Simulation summary

According to DFT (PBEsol), Cs2AlVTe4 in C2, no. 5 has a longitudinal sound velocity vl (polycrystalline) of 2.044 km/s, an aggregate shear-wave velocity VS of 1.104 km/s and a ΘD (elastic) of 108.2 K. At the DFT (PBEsol) level, Mg2Hf2As3P in Pm, no. 6 shows a longitudinal sound velocity vl (polycrystalline) of 4.625 km/s, an aggregate shear-wave velocity VS of 2.586 km/s and a ΘD (elastic) of 317.9 K. At the DFT (PBEsol) level, Cs2Li2Cd2TeSe3 in C2 shows a longitudinal sound velocity vl (polycrystalline) of 2.863 km/s, an aggregate shear-wave velocity VS of 1.644 km/s and a ΘD (elastic) of 177.3 K. At the DFT (PBEsol) level, Ca3InPd4 in Im-3m, no. 229 shows a longitudinal sound velocity vl (polycrystalline) of 3.872 km/s, an aggregate shear-wave velocity VS of 1.691 km/s and a ΘD (elastic) of 211.5 K. According to DFT (PBEsol), Ti4Ir3PtGe4 in P-43m, no. 215 has a longitudinal sound velocity vl (polycrystalline) of 4.806 km/s, an aggregate shear-wave velocity VS of 2.109 km/s and a ΘD (elastic) of 275.1 K. At the PET-OMAD-S+D3(BJ) (machine-learned potential) level, Ga2AlAs2P in Cm, no. 8 shows a longitudinal sound velocity vl (polycrystalline) of 5.318 km/s, an aggregate shear-wave velocity VS of 2.942 km/s and a ΘD (elastic) of 352.4 K. According to DFT (PBEsol), ZnTlAlSeS2Te in P1 has a longitudinal sound velocity vl (polycrystalline) of 3.436 km/s, an aggregate shear-wave velocity VS of 1.879 km/s and a ΘD (elastic) of 212.3 K. At the DFT (PBEsol) level, BeCu2BrCl3 in Cm, no. 8 shows a longitudinal sound velocity vl (polycrystalline) of 3.671 km/s, an aggregate shear-wave velocity VS of 1.903 km/s and a ΘD (elastic) of 232.6 K. At the DFT (PBEsol) level, LiScAgAl in F-43m, no. 216 shows a longitudinal sound velocity vl (polycrystalline) of 5.706 km/s, an aggregate shear-wave velocity VS of 3.365 km/s and a ΘD (elastic) of 436.2 K. At the DFT (PBEsol) level, Li2Ga2Se3S in C2, no. 5 shows a longitudinal sound velocity vl (polycrystalline) of 4.043 km/s, an aggregate shear-wave velocity VS of 2.143 km/s and a ΘD (elastic) of 254.1 K. According to PET-OMAD-S (machine-learned potential), A15 Nb3Pt in Pm-3n, no. 223 has a longitudinal sound velocity vl (polycrystalline) of 5.061 km/s, an aggregate shear-wave velocity VS of 2.547 km/s and a ΘD (elastic) of 331.4 K. According to DFT (PBEsol), Zr2VCr in R-3m, no. 166 has a longitudinal sound velocity vl (polycrystalline) of 4.780 km/s, an aggregate shear-wave velocity VS of 2.277 km/s and a ΘD (elastic) of 295.1 K. According to r2SCAN meta-GGA, SiC3O8 in C2, no. 5 has a longitudinal sound velocity vl (polycrystalline) of 8.577 km/s, an aggregate shear-wave velocity VS of 5.613 km/s and a ΘD (elastic) of 892.6 K. At the DFT (PBEsol) level, Ca2Ge2Te3Se in Pm shows a longitudinal sound velocity vl (polycrystalline) of 4.092 km/s, an aggregate shear-wave velocity VS of 2.371 km/s and a ΘD (elastic) of 259.4 K. At the DFT (PBEsol) level, TaWNb8 in P-1, no. 2 shows a longitudinal sound velocity vl (polycrystalline) of 4.863 km/s, an aggregate shear-wave velocity VS of 1.985 km/s and a ΘD (elastic) of 258.6 K. According to DFT (PBEsol), Ru2NiPtO8 in Immm has a longitudinal sound velocity vl (polycrystalline) of 6.657 km/s, an aggregate shear-wave velocity VS of 3.328 km/s and a ΘD (elastic) of 513.3 K. At the PET-MAD-S 1.6 (machine-learned potential) level, CsRbS in F-43m, no. 216 shows a longitudinal sound velocity vl (polycrystalline) of 2.728 km/s, an aggregate shear-wave velocity VS of 1.369 km/s and a ΘD (elastic) of 131.2 K. At the MACE-MPA-0 (machine-learned potential) level, HfZr3O in Pm-3m, no. 221 shows a longitudinal sound velocity vl (polycrystalline) of 4.851 km/s, an aggregate shear-wave velocity VS of 2.521 km/s and a ΘD (elastic) of 316.1 K. According to GFN1-xTB (tight binding), In3BN4 in P-43m, no. 215 has a longitudinal sound velocity vl (polycrystalline) of 5.195 km/s, an aggregate shear-wave velocity VS of 2.646 km/s and a ΘD (elastic) of 366.1 K. According to MACE-MPA-0 (machine-learned potential), TaCo2In in Fm-3m, no. 225 has a longitudinal sound velocity vl (polycrystalline) of 4.837 km/s, an aggregate shear-wave velocity VS of 2.306 km/s and a ΘD (elastic) of 316.8 K. According to rVV10, Sn3GeSe4 in Cm has a longitudinal sound velocity vl (polycrystalline) of 2.298 km/s, an aggregate shear-wave velocity VS of 1.105 km/s and a ΘD (elastic) of 115.8 K. According to DFT-LDA, HfRuIrAl in F-43m, no. 216 has a longitudinal sound velocity vl (polycrystalline) of 5.412 km/s, an aggregate shear-wave velocity VS of 2.980 km/s and a ΘD (elastic) of 403.3 K. At the DFT (PBEsol) level, half-Heusler HfIrAs in F-43m, no. 216 shows a longitudinal sound velocity vl (polycrystalline) of 4.407 km/s, an aggregate shear-wave velocity VS of 2.163 km/s and a ΘD (elastic) of 272.2 K. According to DFT (PBEsol), Zr8Pt2AgAu in I4/mmm, no. 139 has a longitudinal sound velocity vl (polycrystalline) of 4.571 km/s, an aggregate shear-wave velocity VS of 2.299 km/s and a ΘD (elastic) of 282.8 K. At the DFT (PBEsol) level, B3NP2 in Imm2 shows a longitudinal sound velocity vl (polycrystalline) of 12.09 km/s, an aggregate shear-wave velocity VS of 7.759 km/s and a ΘD (elastic) of 1197 K. According to DFT (PBEsol), InAl2SbAs2 in Cm, no. 8 has a longitudinal sound velocity vl (polycrystalline) of 4.699 km/s, an aggregate shear-wave velocity VS of 2.607 km/s and a ΘD (elastic) of 290.2 K. According to HSE06 hybrid DFT, Lu3ScIn4 in I4/mmm, no. 139 has a longitudinal sound velocity vl (polycrystalline) of 3.561 km/s, an aggregate shear-wave velocity VS of 2.029 km/s and a ΘD (elastic) of 231.1 K. According to r2SCAN meta-GGA, Ru3Rh in Pm-3m, no. 221 has a longitudinal sound velocity vl (polycrystalline) of 6.967 km/s, an aggregate shear-wave velocity VS of 4.094 km/s and a ΘD (elastic) of 565.8 K. At the DFT (PBEsol) level, GaAs2 in Pa-3, no. 205 shows a longitudinal sound velocity vl (polycrystalline) of 4.247 km/s, an aggregate shear-wave velocity VS of 2.167 km/s and a ΘD (elastic) of 266.0 K. According to DFT (PBEsol), NaCl-type CaTe has a longitudinal sound velocity vl (polycrystalline) of 4.088 km/s, an aggregate shear-wave velocity VS of 2.386 km/s and a ΘD (elastic) of 250.2 K. At the HSE06 hybrid DFT level, TiMoSi in Ima2, no. 46 shows a longitudinal sound velocity vl (polycrystalline) of 7.477 km/s, an aggregate shear-wave velocity VS of 4.217 km/s and a ΘD (elastic) of 571.1 K. At the HSE06 hybrid DFT level, ScAgIn2 in Fm-3m, no. 225 shows a longitudinal sound velocity vl (polycrystalline) of 3.517 km/s, an aggregate shear-wave velocity VS of 1.604 km/s and a ΘD (elastic) of 193.8 K.